{"compound": "HfV3Al2C2", "space_group": "P3m1", "method": "r2SCAN", "D_calc [g/cm³]": 6.556, "mean nearest-neighbor separation [Å]": 2.231, "lattice constant a [Å]": 2.981, "lattice parameter c [Å]": 13.47, "Al-site bond length averaged over the 12 nearest neighbours [Å]": 2.890}
{"compound": "SrZrSbPO8", "space_group": "Cm", "system": "on the lattice of SrZrSbAsO8", "method": "r2SCAN", "electron effective mass m* [m0]": 0.87}
{"compound": "Ga2AlN2P", "space_group": "P3m1", "system": "at 5 GPa", "method": "r2SCAN", "lattice constant a [Å]": 3.323, "lattice parameter c [Å]": 8.378, "D_calc [g/cm³]": 4.672, "mean nearest-neighbor separation [Å]": 1.999, "minimum first-shell distance around Ga [Å]": 1.941, "longest Ga–X distance (X = first-shell neighbor) [Å]": 2.001}
{"compound": "AuCNO", "space_group": "Cmcm, #63", "system": "under 8 GPa", "method": "HSE06+D3", "calculated Eg^dir [eV]": 1.743}
{"compound": "FeHfMnRh", "space_group": "F-43m, #216", "method": "r2SCAN", "density of states within about 0.2 eV of the Fermi energy [states/eV per atom]": 0.985, "mean Fermi velocity ⟨vF⟩ [10⁵ m/s]": 2.351, "DOS spin polarization near EF [%]": -68.49, "highest spin moment of any atom [μ_B]": 3.680}
{"compound": "CaGa2YZn2", "space_group": "P-3m1, #164", "system": "under biaxial strain of +2% in the (0001) plane", "method": "LDA", "density of states within about 0.2 eV of the Fermi energy [states/eV per atom]": 0.414}
{"compound": "HfVSeTe3", "space_group": "Pm", "method": "r2SCAN+rVV10", "V-site bond length averaged over the 6 nearest neighbours [Å]": 2.727}
{"compound": "Al2C3Ti2", "space_group": "C2/m, #12", "system": "under +2.25% shear between [001] and [010]", "method": "WC", "density of states within about 0.2 eV of the Fermi energy [states/eV per atom]": 0.394}
{"compound": "VCu2", "space_group": "Cmcm", "method": "MACE-MPA-0 (machine-learned potential)", "B0 [GPa]": 140}
{"compound": "CaMgO10Ti4", "space_group": "Amm2, #38", "method": "PBEsol", "remark": "doubtful", "electron effective mass m* [m0]": 1.24}
{"compound": "SSeU", "space_group": "Pnma, #62", "system": "[100] axis strained uniaxially by +0.5%", "method": "PBEsol+SOC", "density of states within about 0.4 eV of the Fermi energy [states/eV per atom]": 1.669, "highest spin moment of any atom [μ_B]": 1.568, "magnitude of the largest atomic orbital magnetic moment [μ_B]": 2.371}
{"compound": "Cd3Hg3Se5Te", "space_group": "P3m1, #156", "method": "r2SCAN", "lowest q = 0 optical phonon frequency ν_opt (minus sign if imaginary) [cm^-1]": 15.13}